1. Rh4ZnB3 (Pmmm): r2SCAN meta-GGA computed band gap 0.00 eV